[DFT-LDA] Hf4ZrSe8Te2 (Cm), sheet, 2 layers: average DOS within approximately ±0.2 eV of the Fermi level = 0.146 states/eV per atom
[DFT-LDA] MnCoTe₂ (No. 115), 2D sheet, 2 ML (remark: doubtful): average DOS within approximately ±0.2 eV of the Fermi level = 1.140 states/eV per atom, near-E_F spin polarization = 7.11 %, maximum site-projected spin moment = 2.801 μB